crystal	case	functional	remark	shortest nonbonded Si···O distance between adsorbate Si and surface O [Å]
SiH3(NMe2) adsorbed on α-cristobalite SiO2(101) with 4.9 OCH3 per nm²	associative (non-dissociative) adsorption at 0.61 nm⁻²	r2SCAN+rVV10	at best metastable, as a reacted form is lower in r2SCAN+rVV10	3.05